Co2IrNi (space group #119)
functional: r²SCAN
interband ε2 (0.5 eV): 78
interband ε2 (0.75 eV): 58
interband ε2 (1 eV): 51
interband ε2 (1.25 eV): 38
interband ε2 (1.5 eV): 37
interband ε2 (2 eV): 29

O6ScTi2V (space group #1)
functional: HSE
sizes of the largest moments within atomic spheres (V): 2.10 μB
sizes of the largest moments within atomic spheres (Ti): 0.65 μB

NaNdSSe (space group #160)
functional: r²SCAN+rVV10
electron mass (in the ab plane): 0.47 m_e
electron mass (along c): 0.63 m_e

Fr4S4V (space group #137)
functional: r²SCAN+rVV10
hole mass (in the ab plane): 6.1 m_e
hole mass (along c): 2.3 m_e

Cu2GaPd (space group #123)
functional: r²SCAN
bulk modulus: 160 GPa

AgPt5Zn6 (space group #65)
functional: r²SCAN
permittivity at 633 nm (ε1): -6.9
permittivity at 633 nm (ε2): 12

C14H14B2CuN2O8S4 (space group P-1)
functional: r²SCAN+rVV10
formation energy: -0.5 eV/atom

Li5Cr2V3O10 (space group P-1)
functional: r²SCAN+U
formation energy: -2.4 eV/atom

LaSe2 (space group #14)
functional: r²SCAN+rVV10
distance to the next valence band: 0.00 eV

K2O7Si2Sn2 (space group #164)
functional: HSE
computed band gap: 3.3 eV

Dy4O7S3Si2 (space group #141)
functional: r²SCAN
remark: 4f levels left out
energy above hull: 0.0 meV/atom
density: 6.58 g/cm³
expt.: density 6.519 g/cm³ (tetragonal, calculated from X-ray cell)

Ga2Ru2Zn (space group #127)
functional: r²SCAN
states at the Fermi level: 0.11 per eV per atom